Calculated properties

r2SCAN meta-GGA predicts that an In atom (neighbours O at 2.05, 2.06, 2.19, 2.26, 2.30 and 2.52 Å; nearest metal In at 3.10 Å; 4.59 Å from the defect) at an O vacancy (charge +1; the missing O was bonded to 2 In and 1 Ga; nearest metals In at 1.9 Å, In at 2.2 Å, Ga at 2.9 Å, Ga at 3.2 Å and Zn at 3.2 Å) in reduced-density amorphous InGaZnO4 (ρ = 5.53 g cm⁻³) (remark: not checked against measurements; a learned potential made the glass; this method's Ga and In couplings were 30 to 70% too small in two measured radicals; the isotropic part lacks core polarization; this form is never the stable one in HSE06) has a ¹¹⁵In hyperfine tensor average (A_xx + A_yy + A_zz)/3 of 33.1 MHz, a smallest-magnitude eigenvalue of the In-115 hyperfine matrix of 32.6 MHz, a ¹¹⁵In hyperfine interaction along the principal axis of second-strongest coupling of 33.0 MHz and a principal value of A(¹¹⁵In) with the largest magnitude of 33.7 MHz.